Simulation summary

| Crystal | Case | Theory | Remark | E_a (from the adsorbed state) [eV] | E(TS) − E(separated reactants) [eV] | Effective barrier (largest climb from any state to a later one along the reaction path) [eV] |
|---|---|---|---|---|---|---|
| clean α-quartz SiO2(0001) with its dangling bonds closed by Si-O-Si linkages | reaction ZrCp(NMe2)3 → Zr(C5H5)(NMe2)2* + NMe2* (dissociative adsorption), calculated in a cell of 1.44 square nanometers | r2SCAN+rVV10 | this method missed its lab check on barriers; may be largely strain; the saddle may be that of another motion | 2.96 | 2.29 | 2.96 |